Computed values

Within DFT (PBEsol), Au3Ag3Sb2 (#187) is found to have a density of states within about 0.2 eV of the Fermi energy of 0.286 states/eV per atom.
Within DFT (PBE), A15 Nb3Ga (uniaxial [001] strain of -3%) is found to have a density of states within about 0.2 eV of the Fermi energy of 1.419 states/eV per atom, an E_strained − E_unstrained of 8.805 meV atom⁻¹ and an applied uniaxial stress (σ > 0 for tension) of -6.344 GPa.
Ti3Co3Ge2Si (#189) (+1% equibiaxial strain in (0001), other strain components zero) was studied in DFT-LDA (remark: doubtful: the average over energy may be far from the value at the Fermi level itself, and can even change the other way), where its density of states within about 0.2 eV of the Fermi energy equals 0.928 states/eV per atom.
Within DFT (PBEsol), TlNbGe2 (#186) is found to have a density of states within about 0.2 eV of the Fermi energy of 0.480 states/eV per atom.
BiFeS3 (#160) was studied in r2SCAN meta-GGA, where its density of states within about 0.2 eV of the Fermi energy equals 0.285 states/eV per atom, its spin polarization near the Fermi level equals -4.41 % and its largest atomic spin magnetic moment equals 2.762 μB.
Within DFT (PBEsol), TiMoRu3Co3 (#99) is found to have a density of states within about 0.2 eV of the Fermi energy of 1.138 states/eV per atom.
Within r2SCAN meta-GGA, CsCl-type RuZr is found to have a density of states within about 0.2 eV of the Fermi energy of 0.260 states/eV per atom and an average band velocity magnitude at EF of 6.652 10⁵ m/s.
W2MoGeSi5 (Cm) (+3% uniaxial strain along [001]) was studied in PW91, where its density of states within about 0.2 eV of the Fermi energy equals 0.129 states/eV per atom.